a Si vacancy with added 4 H near the interface of pseudomorphic Si0.75Ge0.25 on Si(001) (at a depth of 3.4 Å in the Si from interface 1) was studied in HSE06 (remark: one site in one model; a nearby site is lower; a lower state of another sort isn't counted; not checked against measurements), where its E_pass (vs. H2 molecules, E_F at Si0.75Ge0.25 midgap, exothermic if negative) equals -3.13 eV.
C-site P complexed with H in the vicinity of the interface between SiO2 and basal-plane 4H-SiC (at a depth of 3.8 Å in 4H-SiC, measured from interface 1 between its Si face (0001) and SiO2) was studied in r2SCAN (remark: one site in one model; the passivant doesn't stay bonded at the defect; not checked against measurements), where its reaction energy ΔE for passivation with H2 molecules as the atom reservoir (ΔE < 0 if exothermic, E_F at midgap in 4H-SiC) equals 1.87 eV.
substitutional magnesium (Mg_Ga) with additional hydrogen near the a-SiO2/a-InGaZnO4 heterointerface (at a depth of 2.7 Å in amorphous InGaZnO4 from interface 1) was studied in HISS (remark: one site in one model; not checked against measurements), where its passivation reaction energy referenced to H2 molecules, with the Fermi level at mid-gap of amorphous InGaZnO4 (negative = exothermic) equals -2.53 eV.